First-principles data

formula  case  method  remark  vertical ionization energy [eV]  vertical electron affinity [eV]  adiabatic electron affinity [eV]  anion vertical detachment energy [eV]
gaseous AlFI  name: fluoroiodoaluminium  B2GP-PLYP-D3(BJ)//ωB97X-D3(BJ)  not checked against measurements  8.54  1.77  2.32  2.73